Calculated properties

- ZrSe2 (R-3m), sheet, 2 layers: HSE06+D3 (remark: doubtful) effective mass of electrons 0.38 m0
- Fe1 N1 Zr3 (Cmcm, No. 63): HSE06 (remark: doubtful: it includes the strain energy of another functional's geometry) formation energy from the elements -0.64 eV per atom
- As2 Au3 K1 Na2 (R-3m, No. 166): r2SCAN a 5.827 Å, c-axis lattice parameter 19.60 Å
- Cd1 Ga2 Se2 Te2 (P1, No. 1): PBEsol bulk elastic modulus 33 GPa
- Ba2 F6 Ni1, (0001) slab, about 9 Å thick (on the ordered crystal's own axes), with Ca for the outermost Ba: HISS electron affinity (EA) 1.09 eV
- TaAu4 (I4/m): PBEsol cell volume per atom 16.9 Å³/atom
- Au1 Cl1 Rb2 (R-3m, No. 166): PET-MAD-S 1.6 (machine-learned potential) elastic constant C44 11.97 GPa, isotropic Poisson ratio (VRH) 0.267, polycrystalline longitudinal elastic wave velocity vl 2.290 km s⁻¹, aggregate shear-wave velocity VS 1.292 km s⁻¹, Debye temperature from elastic constants 126.6 K
- Be1 Hg4 Te5, (010) slab, about 9 Å thick (on the ordered crystal's own axes), with Se for the outermost Te: WC calculated VBM–CBM gap 0.73 eV
- KGaPo2 (I4/mcm), Ge substituting for Ga, 1 in 8: HSE06 (remark: doubtful) calculated max. energy gap near EF 0.265 eV, total spin moment per cell 1 μ_B
- Ba2 Mn1 O6 Zr1 (Fm-3m, No. 225): TASK (remark: not the ground state) maximum spin magnetic moment on a single atom 3.058 μ_B
- half-Heusler ZrPdGe, scandium-on-zirconium substitution, 1 in 8: PBEsol ΔE_sub 0.17 eV
- Co1 Cr1 Ge1 (Cmcm, No. 63): N12 near-Fermi-level density of states (DOS, window half-width ≈ 0.4 eV) 1.115 states/eV per atom, spin polarization near the Fermi level 13.04 %, maximum spin magnetic moment on a single atom 1.917 μ_B
- As1 Sb2 Se2 (C2/m, No. 12): HSE06+D3(BJ) (remark: doubtful: it includes the strain energy of another functional's geometry) formation energy from the elements -0.18 eV per atom
- CdHg2S3 (Cc), (010) surface, 18.6 Å film: HSE06 mean NN distance 2.518 Å, film thickness (nucleus to nucleus) 17.04 Å, shortest interatomic distance 2.465 Å
- Fe2Ir3 (R-3m): PET-OMat-S (machine-learned potential) cell volume per atom 13.6 Å³/atom
- Al1 In1 O8 V2 (C2/m, No. 12): GAM formation energy from the elements -1.97 eV per atom
- Y2Au2SiGe (Cm): SCAN+rVV10 cell volume per atom 20.3 Å³/atom
- Pb1 Se2 Sn1 (R-3m, No. 166): PET-OMat-S (machine-learned potential) cell volume per atom 28.9 Å³/atom
- Ti3Mn8Al (P3m1), Hf substituting for Ti (next to 3 Al, 12 Mn and 1 Ti), 1 in 9: r2SCAN near-Fermi-level density of states (DOS, window half-width ≈ 0.4 eV) 1.056 states/eV per atom
- Hf1 S7 Se1 Sn3 (Cm, No. 8), antimony-on-sulfur substitution (site 5 of 7), 1 in 14: BEEF-vdW (remark: doubtful: it includes the strain energy of another functional's geometry) ΔE_sub 1.76 eV
- Co1 Ir1 Si1 (P4/nmm, No. 129): PBEsol near-Fermi-level density of states (DOS, window half-width ≈ 0.4 eV) 1.117 states/eV per atom
- Co2B (I4/mcm), Si substituting for Co, 6.25% Si: OFR2 near-Fermi-level density of states (DOS, window half-width ≈ 0.4 eV) 0.864 states/eV per atom, spin polarization near the Fermi level -44.37 %, total spin moment per cell 12.98 μ_B, maximum spin magnetic moment on a single atom 1.281 μ_B
- Ca1 S1 Se1 Y1(11-20) slab (R3m, No. 160), 4.0 Å film: r2SCAN mean NN distance 2.652 Å, film thickness (nucleus to nucleus) 2.471 Å, shortest interatomic distance 2.594 Å
- ramsdellite titania, gold-on-titanium substitution, 1 in 8: HSE06 a 9.617 Å, b lattice parameter 2.963 Å, c-axis lattice parameter 4.916 Å, average bond length at the dopant site (6 nearest neighbors) 2.069 Å, ΔV_atom/V_atom 2.756 %
- Ba8 In1 Mg2 Sn1 (I4/mmm, No. 139): r2SCAN formation energy from the elements -0.26 eV per atom
- Al5 Ni3 Pt1 Ru1(110) slab (P4mm, No. 99), 6.3 Å film: r2SCAN near-Fermi-level density of states (DOS, window half-width ≈ 0.2 eV) 0.476 states/eV per atom
- Ni2AgIn2, (11-20) film, about 9 Å thick, with Au for the outermost Ag: PBEsol calculated VBM–CBM gap 0.00 eV
- Ru7 Ta6 (R-3m, No. 166), neutral ruthenium vacancy defect (6-fold site), 52-atom cell, Ta-rich: r2SCAN E_f 1.56 eV
- CmPd3(111) slab (Pm-3m, No. 221), 4.7 Å film: PBEsol (remark: not the ground state) net magnetic moment μ 1.77 Bohr magnetons per atom
- Al5 In1 P3 Sb3 (P3m1, No. 156): vdW-DF-cx calculated ε(lowest unoccupied) − ε(highest occupied) 0.000 eV
- Ni8 P2 Sc1 (C2/m, No. 12): MACE-MPA-0 (machine-learned potential) formation energy from the elements -0.50 eV per atom
- S5 Ti1 (Cmcm, No. 63): LDA (remark: doubtful: it includes the strain energy of another functional's geometry) formation energy from the elements -0.90 eV per atom